First-principles data

optB88-vdW predicts that a neutral Sn interstitial in TiSn3S8 in R-3m (24-atom cell) (remark: doubtful) has a total magnetic moment per cell of 0.188 Bohr magnetons and a highest spin magnetic moment among all atomic sites of 0.074 Bohr magnetons. r2SCAN gives substitutional Ni on the Al site (Ni_Al) in 3R-silver aluminum oxide (25% Ni) a total magnetic moment per cell of 1 Bohr magnetons and a highest spin magnetic moment among all atomic sites of 1.023 Bohr magnetons. r²SCAN+rVV10 gives substitutional Rh on the Se site (Rh_Se) (site 1 of 2) in ε-indium(II) selenide (1 in 16) (remark: doubtful: the moment doesn't fit the electron count, so bands are partly filled on this k-mesh) a total magnetic moment per cell of 0.556 Bohr magnetons and a highest spin magnetic moment among all atomic sites of 0.044 Bohr magnetons. PBEsol predicts that a neutral Mg monovacancy (V_Mg) (site 2 of 2) in Mg3MoN4 in C2/m, #12 (48-atom cell) (remark: doubtful: the moment doesn't fit the electron count, so bands are partly filled on this k-mesh) has a total magnetic moment per cell of 1.633 Bohr magnetons and a highest spin magnetic moment among all atomic sites of 0.181 Bohr magnetons. PBEsol predicts that neutral Cd on the Ni site (Cd_Ni) in Rb2CdNiF6 in Fm-3m, #225 (40-atom cell) (remark: not the ground state) has a total magnetic moment per cell of 6 Bohr magnetons and a highest spin magnetic moment among all atomic sites of 1.660 Bohr magnetons. PBEsol gives Ca substituting for Sn in LiNbO3-type ZnSnO3 in R3c (1 in 8) a total magnetic moment per cell of 2 Bohr magnetons and a highest spin magnetic moment among all atomic sites of 0.145 Bohr magnetons. rVV10 predicts that substitutional Si on the Sb site (Si_Sb) (site 4 of 5) in InSb5Te9 in P3m1, #156 (6.67% Si) (remark: doubtful) has a total magnetic moment per cell of 0.500 Bohr magnetons and a highest spin magnetic moment among all atomic sites of 0.052 Bohr magnetons. PBEsol predicts that substitutional Hf on the U site (Hf_U) in UMoB4 in Cmmm, #65 (1 in 4) (remark: doubtful) has a total magnetic moment per cell of 0.000 Bohr magnetons.